Calculated properties

- initially bare Rh(111), after adsorbing 24.1 H per nm², 0.75 nm² cell: r2SCAN+rVV10 (remark: a rebuilt layer, which a real surface needn't reach; from a provisional projection; r2SCAN+rVV10's magnetism here may be an artefact) mean H-Rh ICOHP for added H bonded to 3 Rh -1.65 eV, mean ICOBI per H–Rh bond, added H with 3 Rh neighbours 0.24